First-principles data

| Formula | Symmetry | Case | Theory | Result | measured |
|---|---|---|---|---|---|
| Rb3TlO3 | P21/c | electrons | HSE06 + SOC | Seebeck coefficient at 300 K (doping 1e+18 per cm³) -393 μV/K; Seebeck coefficient at 300 K (doping 1e+19 per cm³) -204 μV/K; Seebeck coefficient at 300 K (doping 1e+20 per cm³) -65 μV/K | - |
| MgCu2SiSe4 | I-42m, no. 121 | - | r2SCAN + SOC | undoped Seebeck coefficient with scattering by density of states (900 K) -657 μV/K | - |
| Sr2TaN3 | Cmc21 | holes | r2SCAN + SOC | Seebeck coefficient at 300 K (doping 1e+18 per cm³) 689 μV/K; Seebeck coefficient at 300 K (doping 1e+19 per cm³) 491 μV/K; Seebeck coefficient at 300 K (doping 1e+20 per cm³) 296 μV/K; Seebeck coefficient at 300 K (doping 1e+21 per cm³) 127 μV/K | - |
| tetragonal TiPbO3 | P4mm, no. 99 | - | r2SCAN | mean linear thermal expansion (100 K) 4.0 ppm/K; mean linear thermal expansion (200 K) 6.0 ppm/K; mean linear thermal expansion (300 K) 6.4 ppm/K; mean linear thermal expansion (400 K) 6.5 ppm/K; mean linear thermal expansion (500 K) 6.6 ppm/K; mean linear thermal expansion (700 K) 6.6 ppm/K | linear thermal expansion coefficient = -3.5 10⁻⁶/K (298 K) |